Within DFT-PBE, hexagonal ReTiGe [P-62m] is found to have an E_f of -0.5 eV atom⁻¹.

Within PBE+D3(BJ), tetragonal K4HI3 [P4/mmm] (remark: doubtful: it includes the strain energy of another functional's geometry) is found to have an E_f of -1.3 eV atom⁻¹.

trigonal Zn4S2SeTe [P3m1] (P3m1 chemical order, 30% hetero-pairs) was studied in DFT-PBEsol, where its E_f equals -0.6 eV atom⁻¹.

tetragonal RuTiSi2 [P4/mmm] was studied in DFT-PBE, where its E_f equals -0.4 eV atom⁻¹.

Within PBE+D3(BJ), WSe3 [P4/nmm] is found to have an E_f of 0.3 eV atom⁻¹.

Within DFT-r2SCAN, cubic manganese ditelluride (MnTe2) [Pa-3] (remark: doubtful: it includes the strain energy of another functional's geometry) is found to have an E_f of -0.3 eV atom⁻¹. Measurements on it find a formation enthalpy of -125.6 kJ/mol.

trigonal magnesium germanium nitride (MgGeN2) [P3m1] was studied in DFT-PBE (remark: doubtful: it includes the strain energy of another functional's geometry), where its E_f equals -0.3 eV atom⁻¹.

InAlGaAs3 [Cm] was studied in PET-MAD-S 1.6 (machine-learned potential), where its E_f equals -0.5 eV atom⁻¹.